Task: estimate the r2SCAN (CP2K, relaxed) result for Si migration along the Si⁰–Si²⁺–O path at the Si(001)/SiO2 interface under +7.0% strain (model B, entry 46, Si–Si = 2.34 Å, ∠Si–O–Si = 150°).
Answer: ΔE of the hop 0.150 eV

Task: estimate the r2SCAN (CP2K, relaxed, force limit: 0.02, mesh: 1) result for the B jump along Si⁰–Si³⁺–O at Si(110)/SiO2 (model E, entry 2, d_Si–Si = 2.30 Å, θ_Si–O–Si = 121°, q = +1).
Answer: ΔE of the hop 0.510 eV

Task: estimate the HSE06 (VASP, on a learned potential's structure, mesh: 2) result for S hopping along Si⁰-Si³⁺-O at a thick Si(001)/SiO2 interface, model H (entry 22: Si-Si 2.42 Å, Si-O-Si 142°).
Answer: ΔE of the hop 2.76 eV

Q: What does HSE06 (VASP, on relaxed structures, arrangements: 3) give for the Si(001)/SiO2 interfacial B hop (path Si(0)-Ge-O, Si(2+) replaced by Ge, model B, entry #32, Si-Si 2.38 Å, Si-O-Si 143 deg, strain -5.0%)?
A: The ΔE of the hop is 1.49 eV.

Task: estimate the HSE06 result for the sulfur jump along the Si⁴⁺-O-Al linkage in model B of amorphous SiO2 strained by -2.1% (charge -1, aluminum in place of Si⁴⁺, across site 2, Si-O-Si bond angle of 117°).
Answer: ΔE of the hop -0.130 eV

Task: estimate the r2SCAN (VASP, relaxed, arrangements: 6, force limit: 0.02, spin orbit: False) result for B hopping along Si³⁺-Si³⁺-Se(for O) at a thick Si(001)/SiO2 interface, model G (entry 3: Si-Si 2.28 Å, Si-O-Si 126°).
Answer: ΔE of the hop 0.850 eV